Within PET-OMAD-S (machine-learned potential), B2 ScRu [Pm-3m] (+3% (111) biaxial strain, out-of-plane dimension fixed) is found to have a lowest optical-branch frequency at the BZ center (negative for an imaginary mode) of 189.3 cm^-1.